Computed values

r2SCAN+rVV10 run on MgPdTe2 (space group No. 123) finished: shear modulus = 31 GPa, Young's modulus = 82 GPa